DFT results

HfTi2As (P42/n) was studied in PBEsol, where its mass density equals 8.44 g/cc, its E<sub>compound</sub> − E<sub>competing</sub> phases equals 72 meV atom⁻¹ and its DOS at the Fermi level equals 0.76 per eV per atom.
Within r²SCAN+rVV10, monoclinic Y<sub>2</sub>Pd<sub>6</sub>Al (C2/m) is found to have a shear modulus μ of 40 GPa and a tensile modulus of 109 GPa.
Within r²SCAN+rVV10, from the elastic constants, orthorhombic ordered ScTe<sub>0.75</sub>Se<sub>0.25</sub> (Cmmm) is found to have a polycrystalline P-wave velocity V<sub>P</sub> of 4.63 km s⁻¹, a polycrystalline transverse sound velocity of 2.48 km s⁻¹ and a Debye temperature θ<sub>D</sub> calculated from elastic constants of 275 K.
monoclinic MgNi<sub>7</sub>Ge<sub>12</sub>O<sub>32</sub> (Cm) was studied in r²SCAN+U, where its calculated E<sub>g</sub> equals 3.09 eV.
tetragonal TiRu<sub>4</sub>Al<sub>3</sub> (I4/mmm) was studied in r2SCAN (remark: −2.62 eV on another face), where its r²SCAN adsorption energy of CO equals -2.378 eV.
The (111) surface of Cr7C3 (Pnma) (no spin) was studied in PBEsol, where its γ<sub>surf</sub> equals 3.36 J/m^2.
Within r²SCAN+rVV10, Ba2Ga7Sn (P-4m2) is found to have an E<sub>surf</sub> for the lowest-energy termination of the most easily formed face of 0.53 J/m^2 and a work function Φ for the most stable facet and termination of 4.08 eV.
the monoclinic TiSnO<sub>4</sub>(021) surface (P2/c) was studied in r2SCAN, where its γ<sub>surf</sub> equals 1.32 J/m^2.